DFT results

MgHfSb [Fmmm] by r²SCAN+rVV10 => D(E) averaged from about 0.4 eV below to about 0.4 eV above E$_F$ 0.423 states/eV per atom
ScCu4ZnAl2 [P4/mmm], Cd substituting for Al (8-fold site), 1 in 8 by r²SCAN+rVV10+SOC => D(E) averaged from about 0.4 eV below to about 0.4 eV above E$_F$ 0.347 states/eV per atom
SnPbTi$_2$O$_6$ [I4mm] by LDA+U (remark: doubtful: it includes the strain energy of another functional's geometry) => alloy formation enthalpy from the P4mm parent compounds PbTiO$_3$ and SnTiO$_3$ 0.299 meV per atom
Y$_4$AsP$_2$ [P2$_1$/m] by DFT-HSE06 => D(E) averaged from about 0.4 eV below to about 0.4 eV above E$_F$ 0.449 states/eV per atom
ZrTi5C6 [C2/m], (010) surface, 9.3 Å film by DFT (LDA) => D(E) averaged from about 0.2 eV below to about 0.2 eV above E$_F$ 0.388 states/eV per atom
NpSi2 [C2/c] by optPBE-vdW => D(E) averaged from about 0.4 eV below to about 0.4 eV above E$_F$ 1.675 states/eV per atom, highest spin magnetic moment among all atomic sites 3.519 μ_B
YTi$_2$Pd$_9$ [P4/mmm] by optB88-vdW => D(E) averaged from about 0.4 eV below to about 0.4 eV above E$_F$ 0.314 states/eV per atom
HfZrSSe$_3$, 2D sheet by DFT-PBEsol => electron affinity χ 5.2 eV
Cu$_3$AsS$_2$Se$_2$ [Fmm2], P at the As position, 1 in 4 by PET-OMat-S (machine-learned potential) => energy of substitution -0.1 eV
LaB2C [R-3m] by DFT-PBEsol => D(E) averaged from about 0.4 eV below to about 0.4 eV above E$_F$ 0.303 states/eV per atom, max. Γ phonon freq. (computed cell) 1358 1/cm
TaNbC$_2$ [P4/nmm] by DFT-PBEsol => cell volume per atom 11 A^3/atom
Pb3TeO4I2 [Amm2], (010) surface, 11.4 Å film by DFT-PBEsol => calculated bandgap 1.9 eV
Ga4TeSeS2 [Cm] by rev-vdW-DF2 => ΔH$_f$ -0.6 eV/atom
corundum-type Ti$_2$O$_3$, (11$\bar{2}$0) facet, 10.1 Å film by MVS => ionization energy 3.7 eV
Hf$_2$MoTi$_2$S$_5$Se$_5$ [Cm] by DFT-PBEsol => net magnetic moment μ 0.1 μ_B/atom
Ni$_2$AlSiGe$_2$ [P1] by DFT-r2SCAN => average nearest-neighbor distance around Si (CN = 4) 2.416 Å